First-principles data

CmCuZnP2 (P3m1); r²SCAN; Cu-site Vzz 2.16 ×10²¹ V/m²; ηQ(Cu) 0.00; Cu quadrupolar coupling magnitude 11.5 MHz; highest Cu NQR frequency 5.74 MHz; Zn-site Vzz -0.54 ×10²¹ V/m²; ηQ(Zn) 0.00